Calculated properties

Crystal & Space group & Method & Result \\
\hline
La$_{2}$HfZrN$_{2}$O$_{4}$ & No. 5 & r2SCAN & min. optical phonon freq. at Γ (imag. as negative) 88.58 1/cm; direction-averaged optical dielectric constant 5.907; long-wavelength index of refraction (isotropic average) 2.430 \\
Ca$_{3}$ZnSn$_{2}$ & No. 123 & SevenNet-l3i5 (machine-learned potential) & min. optical phonon freq. at Γ (imag. as negative) 48.46 1/cm \\